Relaxed structures from a DFT study of the reaction O-H* + Si2Cl6 → O-Si(SiCl3)Cl2* + HCl (first ligand exchange; SiCl3 = trichlorosilyl) on amorphous Al2O3 with 7.2 OH per nm²

They can include metastable forms and reference structures, such as a clean host or a free molecule. Learned potentials proposed many of the starting structures, and made any amorphous part.

A slab (Al36Cl6H14O61Si2), relaxed in r2SCAN+rVV10 with the first 52 atoms held:
119
Lattice="10.3634 0 0 -0.0736 10.699 0 0 0 27.5" pbc="T T F"
H 0.559 4.656 6
H 9.607 0.713 6.199
H 5.632 10.403 6.731
O 0.467 5.129 6.829
O 9.748 10.666 6.761
H 9.216 6.821 7.071
O 5.081 10.394 7.52
H 5.85 3.325 7.611
H 1.074 0.032 7.696
O 8.667 6.339 7.703
O 9.895 2.857 7.856
O 7.309 9.059 7.923
O 7.394 1.112 8.008
O 5.21 2.731 8.013
O 2.407 3.369 8.13
Al 9.449 4.684 8.081
Al 1.776 5.05 8.104
O 2.843 6.349 8.106
Al 8.641 10.293 8.097
O 1.708 0.529 8.281
Al 1.059 2.227 8.485
Al 5.694 1.061 8.626
O 7.882 4.029 8.639
O 9.609 8.793 8.656
Al 8.473 2.212 8.85
Al 5.698 9.097 8.78
Al 8.071 7.672 8.858
O 3.776 9.044 9.201
Al 3.864 3.176 9.336
O 0.419 4.942 9.326
O 9.387 0.712 9.424
Al 3.141 7.388 9.432
O 4.031 1.361 9.509
O 6.329 7.542 9.528
Al 2.936 10.63 9.5
O 5.972 10.427 9.972
Al 6.879 4.149 10.114
O 0.801 2.328 10.245
O 5.134 4.168 10.174
Al 10.305 8.272 10.16
O 1.593 7.613 10.329
O 9.011 7.104 10.36
O 7.605 2.534 10.503
O 2.728 4.054 10.619
Al 0.226 0.58 10.739
O 4.096 6.629 10.674
Al 0.954 4.024 10.781
O 1.936 10.629 10.955
O 7.274 5.504 11.122
Al 5.875 6.843 11.183
O 9.971 9.604 11.252
Al 4.009 4.947 11.604
Al 5.88 10.12 11.64
Al 8.892 5.937 11.704
O 10.069 4.566 11.957
Al 8.014 1.804 12.094
Al 1.989 7.281 12.082
O 9.737 1.312 12.201
O 6.364 8.45 12.193
O 4.383 10.546 12.494
O 6.885 0.538 12.582
O 2.468 5.651 12.56
O 5.237 5.969 12.617
O 0.28 7.439 12.681
Al 2.548 10.396 12.69
O 4.483 3.602 12.81
Al 10.094 9.144 12.902
O 2.753 8.527 13.069
O 7.611 3.085 13.215
O 2.285 1.459 13.25
O 8.625 5.935 13.515
O 0.891 10.236 13.525
Al 0.394 1.22 13.721
Al 3.498 2.535 13.793
Al 6.001 3.345 13.801
Al 9.709 4.387 13.822
Al 7.065 8.522 13.87
Al 5.337 0.226 14.045
O 8.814 8.623 13.961
O 0.153 2.889 14.346
Al 2.258 5.401 14.292
Al 5.136 6.153 14.32
O 5.06 1.911 14.487
Al 9.962 7.071 14.479
O 0.56 5.536 14.565
O 2.575 3.716 14.784
O 6.492 7.157 14.796
O 6.596 9.988 14.806
O 9.342 0.837 14.879
H 1.646 3.335 14.88
O 6.04 4.728 14.922
O 3.495 6.546 14.868
O 3.842 10.029 14.886
Al 2.862 8.347 14.95
Al 7.639 5.659 15.099
O 0.996 8.069 15.197
O 8.635 4.183 15.373
Al 9.142 2.5 15.6
Al 8.009 10.637 15.699
H 3.797 10.189 15.847
O 8.853 6.768 15.947
H 0.831 8.451 16.069
Cl 1.655 0.909 16.439
O 7.667 1.599 16.37
H 8.577 7.61 16.369
O 3.122 8.566 16.681
O 8.46 9.403 16.823
H 6.95 1.897 16.937
O 10.155 2.79 17.17
H 3.042 7.841 17.3
H 9.813 3.579 17.628
H 8.95 9.644 17.614
Cl 4.656 1.378 17.938
Cl 3.59 4.507 17.889
Si 0.973 2.072 18.221
Si 3.213 2.657 18.706
Cl 0.206 0.439 19.225
Cl 0.375 3.616 19.69
Cl 3.591 2.723 20.703

A slab (Al36Cl6H14O61Si2), relaxed in r2SCAN+rVV10 with the first 52 atoms held:
119
Lattice="10.3634 0 0 -0.0736 10.699 0 0 0 27.5" pbc="T T F"
H 0.559 4.656 6
H 9.607 0.713 6.199
H 5.632 10.403 6.731
O 0.467 5.129 6.829
O 9.748 10.666 6.761
H 9.216 6.821 7.071
O 5.081 10.394 7.52
H 5.85 3.325 7.611
H 1.074 0.032 7.696
O 8.667 6.339 7.703
O 9.895 2.857 7.856
O 7.309 9.059 7.923
O 7.394 1.112 8.008
O 5.21 2.731 8.013
O 2.407 3.369 8.13
Al 9.449 4.684 8.081
Al 1.776 5.05 8.104
O 2.843 6.349 8.106
Al 8.641 10.293 8.097
O 1.708 0.529 8.281
Al 1.059 2.227 8.485
Al 5.694 1.061 8.626
O 7.882 4.029 8.639
O 9.609 8.793 8.656
Al 8.473 2.212 8.85
Al 5.698 9.097 8.78
Al 8.071 7.672 8.858
O 3.776 9.044 9.201
Al 3.864 3.176 9.336
O 0.419 4.942 9.326
O 9.387 0.712 9.424
Al 3.141 7.388 9.432
O 4.031 1.361 9.509
O 6.329 7.542 9.528
Al 2.936 10.63 9.5
O 5.972 10.427 9.972
Al 6.879 4.149 10.114
O 0.801 2.328 10.245
O 5.134 4.168 10.174
Al 10.305 8.272 10.16
O 1.593 7.613 10.329
O 9.011 7.104 10.36
O 7.605 2.534 10.503
O 2.728 4.054 10.619
Al 0.226 0.58 10.739
O 4.096 6.629 10.674
Al 0.954 4.024 10.781
O 1.936 10.629 10.955
O 7.274 5.504 11.122
Al 5.875 6.843 11.183
O 9.971 9.604 11.252
Al 4.009 4.947 11.604
Al 5.876 10.115 11.636
Al 8.893 5.935 11.704
O 10.065 4.558 11.955
Al 8.013 1.805 12.094
Al 1.993 7.284 12.085
O 9.734 1.307 12.204
O 6.365 8.451 12.194
O 4.381 10.549 12.488
O 6.87 0.545 12.583
O 2.472 5.655 12.566
O 5.238 5.969 12.619
O 0.278 7.434 12.674
Al 2.548 10.394 12.685
O 4.486 3.598 12.805
Al 10.094 9.14 12.901
O 2.748 8.537 13.073
O 7.614 3.087 13.214
O 2.29 1.452 13.262
O 8.622 5.924 13.514
O 0.892 10.23 13.525
Al 0.395 1.212 13.726
Al 3.501 2.538 13.794
Al 6.002 3.351 13.799
Al 9.703 4.37 13.82
Al 7.069 8.521 13.873
Al 5.37 0.238 14.021
O 8.816 8.611 13.952
Al 2.257 5.419 14.303
Al 5.138 6.162 14.323
O 0.157 2.879 14.352
O 5.065 1.912 14.487
Al 9.956 7.056 14.463
O 0.553 5.516 14.558
O 2.58 3.725 14.781
O 6.498 7.157 14.798
O 6.615 9.995 14.802
O 9.352 0.829 14.894
H 1.65 3.347 14.874
O 6.039 4.731 14.922
O 3.502 6.569 14.867
O 3.897 9.996 14.889
Al 2.851 8.354 14.965
Al 7.641 5.653 15.105
O 0.992 8.031 15.183
O 8.634 4.171 15.379
Al 9.154 2.493 15.615
Al 8.019 10.63 15.714
H 3.883 10.204 15.836
O 8.858 6.76 15.944
H 0.953 8.091 16.149
Cl 1.674 0.87 16.45
O 7.685 1.593 16.392
H 8.578 7.606 16.36
O 3.007 8.404 16.726
O 8.431 9.385 16.838
H 6.976 1.89 16.968
O 10.187 2.776 17.177
H 2.773 9.154 17.274
H 9.854 3.573 17.628
H 8.983 9.6 17.594
Cl 3.614 4.459 17.909
Cl 4.655 1.308 17.965
Si 0.983 2.05 18.248
Si 3.227 2.622 18.723
Cl 0.221 0.398 19.226
Cl 0.375 3.567 19.72
Cl 3.599 2.671 20.721

A slab (Al36Cl6H14O61Si2), relaxed in r2SCAN+rVV10 with the first 52 atoms held:
119
Lattice="10.3634 0 0 -0.0736 10.699 0 0 0 27.5" pbc="T T F"
H 0.559 4.656 6
H 9.607 0.713 6.199
H 5.632 10.403 6.731
O 0.467 5.129 6.829
O 9.748 10.666 6.761
H 9.216 6.821 7.071
O 5.081 10.394 7.52
H 5.85 3.325 7.611
H 1.074 0.032 7.696
O 8.667 6.339 7.703
O 9.895 2.857 7.856
O 7.309 9.059 7.923
O 7.394 1.112 8.008
O 5.21 2.731 8.013
O 2.407 3.369 8.13
Al 9.449 4.684 8.081
Al 1.776 5.05 8.104
O 2.843 6.349 8.106
Al 8.641 10.293 8.097
O 1.708 0.529 8.281
Al 1.059 2.227 8.485
Al 5.694 1.061 8.626
O 7.882 4.029 8.639
O 9.609 8.793 8.656
Al 8.473 2.212 8.85
Al 5.698 9.097 8.78
Al 8.071 7.672 8.858
O 3.776 9.044 9.201
Al 3.864 3.176 9.336
O 0.419 4.942 9.326
O 9.387 0.712 9.424
Al 3.141 7.388 9.432
O 4.031 1.361 9.509
O 6.329 7.542 9.528
Al 2.936 10.63 9.5
O 5.972 10.427 9.972
Al 6.879 4.149 10.114
O 0.801 2.328 10.245
O 5.134 4.168 10.174
Al 10.305 8.272 10.16
O 1.593 7.613 10.329
O 9.011 7.104 10.36
O 7.605 2.534 10.503
O 2.728 4.054 10.619
Al 0.226 0.58 10.739
O 4.096 6.629 10.674
Al 0.954 4.024 10.781
O 1.936 10.629 10.955
O 7.274 5.504 11.122
Al 5.875 6.843 11.183
O 9.971 9.604 11.252
Al 4.009 4.947 11.604
Al 5.879 10.122 11.642
Al 8.891 5.936 11.703
O 10.061 4.558 11.949
Al 8.013 1.808 12.093
Al 1.991 7.278 12.081
O 9.734 1.308 12.204
O 6.367 8.453 12.197
O 4.384 10.55 12.502
O 6.88 0.546 12.582
O 2.471 5.649 12.561
O 5.238 5.969 12.617
O 0.281 7.437 12.673
Al 2.55 10.395 12.683
O 4.489 3.599 12.814
Al 10.1 9.141 12.902
O 2.752 8.53 13.065
O 7.617 3.096 13.206
O 2.297 1.449 13.27
O 8.62 5.933 13.511
O 0.894 10.237 13.526
Al 0.394 1.221 13.718
Al 3.506 2.538 13.804
Al 6.009 3.343 13.807
Al 9.695 4.368 13.811
Al 7.073 8.523 13.876
Al 5.359 0.226 14.049
O 8.823 8.62 13.961
O 0.173 2.889 14.34
Al 2.254 5.399 14.296
Al 5.143 6.151 14.321
O 5.066 1.909 14.499
O 0.552 5.524 14.54
Al 9.962 7.06 14.466
H 1.624 3.336 14.837
O 2.567 3.714 14.787
O 6.497 7.157 14.799
O 6.631 9.999 14.806
O 9.391 0.84 14.925
O 6.047 4.727 14.925
O 3.501 6.541 14.865
Al 2.87 8.333 14.944
O 3.91 9.978 14.905
Al 7.647 5.654 15.102
O 1.002 8.052 15.185
O 8.645 4.175 15.368
Al 9.18 2.506 15.663
Al 8.042 10.631 15.716
O 8.863 6.762 15.943
H 3.92 10.054 15.879
H 0.858 8.374 16.085
O 7.688 1.59 16.388
H 8.59 7.606 16.367
Cl 1.831 0.911 16.475
O 3.098 8.558 16.681
O 8.47 9.377 16.829
H 7.096 1.859 17.093
O 10.234 2.809 17.146
H 10.336 3.773 17.223
H 3.041 7.83 17.299
H 8.903 9.613 17.653
Cl 1.275 5.559 17.82
Cl 4.118 3.921 17.914
Si 1.121 1.903 18.181
Si 2.229 3.919 18.713
Cl 9.901 0.929 19.137
Cl 2.627 0.998 19.472
Cl 2.318 4.343 20.695

A slab (Al36Cl6H14O61Si2), relaxed in r2SCAN+rVV10 with the first 52 atoms held:
119
Lattice="10.3634 0 0 -0.0736 10.699 0 0 0 27.5" pbc="T T F"
H 0.559 4.656 6
H 9.607 0.713 6.198
H 5.632 10.403 6.731
O 0.467 5.129 6.828
O 9.748 10.666 6.761
H 9.216 6.821 7.071
O 5.081 10.394 7.52
H 5.85 3.325 7.611
H 1.074 0.032 7.696
O 8.667 6.339 7.703
O 9.895 2.857 7.856
O 7.309 9.059 7.923
O 7.394 1.112 8.008
O 5.21 2.731 8.013
O 2.407 3.369 8.13
Al 9.449 4.684 8.081
Al 1.776 5.05 8.104
O 2.843 6.349 8.106
Al 8.641 10.293 8.097
O 1.708 0.529 8.281
Al 1.059 2.227 8.485
Al 5.694 1.061 8.626
O 7.882 4.029 8.639
O 9.609 8.793 8.656
Al 8.473 2.212 8.85
Al 5.698 9.097 8.78
Al 8.071 7.672 8.858
O 3.776 9.044 9.201
Al 3.864 3.176 9.336
O 0.419 4.942 9.326
O 9.387 0.712 9.424
Al 3.141 7.388 9.432
O 4.031 1.361 9.509
O 6.329 7.542 9.528
Al 2.936 10.63 9.5
O 5.972 10.427 9.972
Al 6.879 4.149 10.114
O 0.801 2.328 10.245
O 5.134 4.168 10.174
Al 10.305 8.272 10.16
O 1.593 7.613 10.329
O 9.011 7.104 10.36
O 7.605 2.534 10.503
O 2.728 4.054 10.619
Al 0.226 0.58 10.739
O 4.096 6.629 10.674
Al 0.954 4.024 10.782
O 1.936 10.629 10.955
O 7.274 5.504 11.122
Al 5.875 6.843 11.183
O 9.971 9.604 11.252
Al 4.009 4.947 11.604
Al 5.878 10.121 11.642
Al 8.891 5.937 11.703
O 10.06 4.558 11.949
Al 8.012 1.808 12.092
Al 1.991 7.278 12.081
O 9.733 1.309 12.204
O 6.367 8.453 12.197
O 4.383 10.55 12.503
O 6.88 0.546 12.582
O 2.47 5.649 12.561
O 5.238 5.969 12.616
O 0.279 7.436 12.672
Al 2.549 10.394 12.683
O 4.488 3.599 12.815
Al 10.1 9.14 12.901
O 2.751 8.53 13.066
O 7.617 3.095 13.206
O 2.296 1.449 13.27
O 8.619 5.934 13.511
O 0.894 10.236 13.526
Al 0.394 1.221 13.718
Al 3.504 2.539 13.805
Al 6.009 3.342 13.807
Al 9.695 4.369 13.81
Al 7.073 8.523 13.876
Al 5.358 0.225 14.049
O 8.823 8.619 13.962
O 0.175 2.889 14.341
Al 2.254 5.398 14.296
Al 5.143 6.151 14.32
O 5.065 1.909 14.499
O 0.551 5.524 14.538
Al 9.961 7.06 14.466
H 1.617 3.334 14.83
O 2.563 3.712 14.787
O 6.496 7.157 14.799
O 6.632 10 14.807
O 9.39 0.841 14.924
O 6.047 4.727 14.925
O 3.5 6.539 14.864
Al 2.87 8.332 14.945
O 3.91 9.977 14.907
Al 7.646 5.653 15.102
O 1.001 8.052 15.185
O 8.645 4.175 15.366
Al 9.181 2.507 15.663
Al 8.042 10.633 15.716
O 8.862 6.761 15.943
H 3.921 10.054 15.88
H 0.855 8.381 16.082
O 7.691 1.592 16.389
H 8.589 7.603 16.368
Cl 1.825 0.904 16.481
O 3.099 8.553 16.682
O 8.471 9.381 16.83
H 7.102 1.861 17.096
O 10.237 2.813 17.145
H -0.02 3.778 17.216
H 3.037 7.823 17.295
H 8.896 9.618 17.657
Cl 1.295 5.56 17.804
Cl 4.128 3.905 17.9
Si 1.119 1.907 18.182
Si 2.239 3.919 18.703
Cl 9.895 0.945 19.143
Cl 2.619 1.001 19.48
Cl 2.337 4.355 20.682

A slab (Al36Cl5H13O61Si2), relaxed in r2SCAN+rVV10 with the first 52 atoms held:
117
Lattice="10.3634 0 0 -0.0736 10.699 0 0 0 27.5" pbc="T T F"
H 0.559 4.656 6
H 9.607 0.713 6.199
H 5.632 10.403 6.731
O 0.467 5.129 6.829
O 9.748 10.666 6.761
H 9.216 6.821 7.071
O 5.081 10.394 7.52
H 5.85 3.325 7.611
H 1.074 0.032 7.696
O 8.667 6.339 7.703
O 9.895 2.857 7.856
O 7.309 9.059 7.923
O 7.394 1.112 8.008
O 5.21 2.731 8.013
O 2.407 3.369 8.13
Al 9.449 4.684 8.081
Al 1.776 5.05 8.104
O 2.843 6.349 8.106
Al 8.641 10.293 8.097
O 1.708 0.529 8.281
Al 1.059 2.227 8.485
Al 5.694 1.061 8.626
O 7.882 4.029 8.639
O 9.609 8.793 8.656
Al 8.473 2.212 8.85
Al 5.698 9.097 8.78
Al 8.071 7.672 8.858
O 3.776 9.044 9.201
Al 3.864 3.176 9.336
O 0.419 4.942 9.326
O 9.387 0.712 9.424
Al 3.141 7.388 9.432
O 4.031 1.361 9.509
O 6.329 7.542 9.528
Al 2.936 10.63 9.5
O 5.972 10.427 9.972
Al 6.879 4.149 10.114
O 0.801 2.328 10.245
O 5.134 4.168 10.174
Al 10.305 8.272 10.16
O 1.593 7.613 10.329
O 9.011 7.104 10.36
O 7.605 2.534 10.503
O 2.728 4.054 10.619
Al 0.226 0.58 10.739
O 4.096 6.629 10.674
Al 0.954 4.024 10.781
O 1.936 10.629 10.955
O 7.274 5.504 11.122
Al 5.875 6.843 11.183
O 9.971 9.604 11.252
Al 4.009 4.947 11.604
Al 5.889 10.103 11.636
Al 8.889 5.953 11.735
O 10.063 4.563 11.962
Al 8.015 1.796 12.079
Al 1.99 7.269 12.07
O 9.73 1.298 12.207
O 6.387 8.441 12.203
O 4.383 10.55 12.466
O 6.88 0.539 12.579
O 2.473 5.643 12.559
O 5.232 5.971 12.611
O 0.275 7.426 12.655
Al 2.552 10.389 12.683
O 4.496 3.572 12.764
Al 10.103 9.126 12.906
O 2.762 8.528 13.031
O 7.654 3.052 13.236
O 2.28 1.449 13.296
O 0.893 10.233 13.523
O 8.643 5.964 13.559
Al 0.382 1.211 13.709
Al 3.512 2.538 13.769
Al 6.018 3.326 13.759
Al 9.691 4.405 13.834
Al 7.096 8.478 13.886
Al 5.348 0.22 14.014
O 8.845 8.621 14.01
Al 2.279 5.406 14.294
Al 5.174 6.138 14.317
O 0.14 2.871 14.358
O 5.061 1.903 14.47
Al 9.974 7.043 14.469
O 0.584 5.509 14.565
O 2.594 3.709 14.788
O 6.524 7.133 14.827
O 3.858 10.04 14.85
O 6.6 9.963 14.781
H 1.657 3.348 14.861
O 6.019 4.68 14.864
O 3.526 6.545 14.854
Al 2.88 8.336 14.899
O 9.415 0.795 14.985
O 1.046 8.033 15.12
O 8.667 4.194 15.382
Al 7.569 5.614 15.37
Al 9.077 2.505 15.541
Al 7.943 10.694 15.691
H 3.871 10.07 15.828
O 8.99 6.756 16.045
O 7.503 1.699 16.12
H 0.912 8.234 16.069
H 6.765 2.079 16.599
O 3.158 8.626 16.616
O 9.96 2.588 17.22
O 8.265 9.869 17.153
H 3.075 7.947 17.284
Cl 6.837 5.597 17.545
H 9.839 3.444 17.694
Si 8.997 6.941 17.678
H 9.879 1.866 17.855
Cl 0.474 8.022 18.048
Si 7.817 8.858 18.311
Cl 5.777 8.774 18.374
Cl 9.681 5.276 18.798
Cl 8.434 9.564 20.137

A slab (Al36Cl5H13O61Si2), relaxed in r2SCAN+rVV10 with the first 52 atoms held:
117
Lattice="10.3634 0 0 -0.0736 10.699 0 0 0 27.5" pbc="T T F"
H 0.559 4.656 6
H 9.607 0.713 6.198
H 5.632 10.403 6.731
O 0.467 5.129 6.828
O 9.748 10.666 6.761
H 9.216 6.821 7.071
O 5.081 10.394 7.52
H 5.85 3.325 7.611
H 1.074 0.032 7.696
O 8.667 6.339 7.703
O 9.895 2.857 7.856
O 7.309 9.059 7.923
O 7.394 1.112 8.008
O 5.21 2.731 8.013
O 2.407 3.369 8.13
Al 9.449 4.684 8.081
Al 1.776 5.05 8.104
O 2.843 6.349 8.106
Al 8.641 10.293 8.097
O 1.708 0.529 8.281
Al 1.059 2.227 8.485
Al 5.694 1.061 8.626
O 7.882 4.029 8.639
O 9.609 8.793 8.656
Al 8.473 2.212 8.85
Al 5.698 9.097 8.78
Al 8.071 7.672 8.858
O 3.776 9.044 9.201
Al 3.864 3.176 9.336
O 0.419 4.942 9.326
O 9.387 0.712 9.424
Al 3.141 7.388 9.432
O 4.031 1.361 9.509
O 6.329 7.542 9.528
Al 2.936 10.63 9.5
O 5.972 10.427 9.972
Al 6.879 4.149 10.114
O 0.801 2.328 10.245
O 5.134 4.168 10.174
Al 10.305 8.272 10.16
O 1.593 7.613 10.329
O 9.011 7.104 10.36
O 7.605 2.534 10.503
O 2.728 4.054 10.619
Al 0.226 0.58 10.739
O 4.096 6.629 10.674
Al 0.954 4.024 10.782
O 1.936 10.629 10.955
O 7.274 5.504 11.122
Al 5.875 6.843 11.183
O 9.971 9.604 11.252
Al 4.009 4.947 11.604
Al 5.883 10.12 11.64
Al 8.891 5.937 11.7
O 10.051 4.546 11.95
Al 8.017 1.814 12.088
Al 1.989 7.267 12.083
O 9.747 1.326 12.219
O 6.374 8.451 12.195
O 4.387 10.543 12.498
O 6.888 0.55 12.576
O 2.472 5.646 12.566
O 5.239 5.967 12.616
O 0.268 7.427 12.663
Al 2.554 10.393 12.682
O 4.499 3.574 12.788
Al 10.099 9.127 12.897
O 2.739 8.532 13.059
O 7.629 3.111 13.188
O 2.308 1.429 13.309
O 8.61 5.936 13.507
O 0.885 10.224 13.532
Al 0.414 1.205 13.719
Al 3.488 2.577 13.848
Al 6.007 3.336 13.782
Al 9.677 4.374 13.803
Al 7.07 8.513 13.876
Al 5.362 0.232 14.038
O 8.823 8.626 13.97
Al 2.263 5.355 14.313
Al 5.134 6.14 14.321
O 0.284 2.915 14.359
O 5.075 1.909 14.503
O 0.544 5.519 14.517
Al 9.965 7.049 14.465
H 1.262 3.262 14.662
O 2.576 3.722 14.795
O 6.491 7.15 14.803
O 6.644 10.003 14.791
O 9.418 0.914 14.945
O 6.053 4.718 14.913
O 3.498 6.55 14.86
Al 2.869 8.319 14.932
O 3.954 9.934 14.903
Al 7.642 5.643 15.092
O 0.998 8.045 15.181
O 8.649 4.151 15.336
Al 8.057 10.65 15.672
Al 9.156 2.528 15.803
O 8.859 6.746 15.94
H 4.013 9.954 15.877
H 0.846 8.39 16.07
O 7.63 1.575 16.367
H 8.582 7.586 16.359
Cl 2.164 0.905 16.72
O 3.079 8.565 16.682
O 8.514 9.418 16.803
H 6.906 1.843 16.934
O 10.121 2.612 17.248
H 3.056 7.812 17.271
Cl 4.352 3.811 17.75
Cl 1.597 5.663 17.729
H 8.88 9.643 17.659
Si 1.085 2.149 17.956
Si 2.457 3.974 18.511
Cl 0.691 1.081 19.66
Cl 2.609 4.221 20.529

A slab (Al36Cl5H13O61Si2), relaxed in r2SCAN+rVV10 with the first 52 atoms held:
117
Lattice="10.3634 0 0 -0.0736 10.699 0 0 0 27.5" pbc="T T F"
H 0.559 4.656 6
H 9.607 0.713 6.198
H 5.632 10.403 6.731
O 0.467 5.129 6.828
O 9.748 10.666 6.761
H 9.216 6.821 7.071
O 5.081 10.394 7.52
H 5.85 3.325 7.611
H 1.074 0.032 7.696
O 8.667 6.339 7.703
O 9.895 2.857 7.856
O 7.309 9.059 7.923
O 7.394 1.112 8.008
O 5.21 2.731 8.013
O 2.407 3.369 8.13
Al 9.449 4.684 8.081
Al 1.776 5.05 8.104
O 2.843 6.349 8.106
Al 8.641 10.293 8.097
O 1.708 0.529 8.281
Al 1.059 2.227 8.485
Al 5.694 1.061 8.626
O 7.882 4.029 8.639
O 9.609 8.793 8.656
Al 8.473 2.212 8.85
Al 5.698 9.097 8.78
Al 8.071 7.672 8.858
O 3.776 9.044 9.201
Al 3.864 3.176 9.336
O 0.419 4.942 9.326
O 9.387 0.712 9.424
Al 3.141 7.388 9.432
O 4.031 1.361 9.509
O 6.329 7.542 9.528
Al 2.936 10.63 9.5
O 5.972 10.427 9.972
Al 6.879 4.149 10.114
O 0.801 2.328 10.245
O 5.134 4.168 10.174
Al 10.305 8.272 10.16
O 1.593 7.613 10.329
O 9.011 7.104 10.36
O 7.605 2.534 10.503
O 2.728 4.054 10.619
Al 0.226 0.58 10.739
O 4.096 6.629 10.674
Al 0.954 4.024 10.782
O 1.936 10.629 10.955
O 7.274 5.504 11.122
Al 5.875 6.843 11.183
O 9.971 9.604 11.252
Al 4.009 4.947 11.604
Al 5.877 10.119 11.64
Al 8.892 5.932 11.705
O 10.064 4.553 11.955
Al 8.01 1.812 12.091
Al 1.992 7.278 12.079
O 9.733 1.313 12.21
O 6.366 8.452 12.198
O 4.382 10.552 12.499
O 6.877 0.548 12.58
O 2.475 5.652 12.564
O 5.238 5.969 12.616
O 0.282 7.437 12.67
Al 2.547 10.399 12.682
O 4.485 3.6 12.816
Al 10.102 9.141 12.902
O 2.75 8.533 13.063
O 7.609 3.108 13.185
O 2.298 1.446 13.291
O 8.623 5.937 13.511
O 0.894 10.239 13.528
Al 0.386 1.224 13.726
Al 3.506 2.543 13.814
Al 6.01 3.344 13.805
Al 9.699 4.359 13.826
Al 7.078 8.518 13.874
Al 5.372 0.228 14.037
O 8.827 8.62 13.963
Al 2.257 5.4 14.3
Al 5.147 6.151 14.318
O 0.204 2.89 14.378
O 5.067 1.907 14.5
O 0.555 5.527 14.536
Al 9.962 7.056 14.461
H 1.605 3.343 14.816
O 2.566 3.717 14.797
O 6.499 7.155 14.801
O 6.64 9.997 14.796
O 6.044 4.727 14.926
O 3.505 6.545 14.867
Al 2.872 8.331 14.934
O 3.95 9.946 14.905
O 9.419 0.845 14.951
Al 7.651 5.646 15.102
O 1.007 8.049 15.18
O 8.639 4.168 15.351
Al 9.202 2.523 15.735
Al 8.04 10.653 15.703
O 8.864 6.763 15.942
H 4.011 9.971 15.878
H 0.867 8.361 16.084
O 7.626 1.603 16.322
H 8.576 7.601 16.361
Cl 2.186 0.938 16.719
O 3.085 8.561 16.683
O 8.442 9.414 16.847
H 6.975 1.888 16.964
O 10.098 2.582 17.243
H 3.076 7.805 17.27
H 8.866 9.627 17.679
Cl 4.305 3.812 17.809
Cl 1.557 5.653 17.753
Si 1.054 2.132 17.967
Si 2.402 3.966 18.559
Cl 0.667 1.024 19.648
Cl 2.526 4.216 20.578
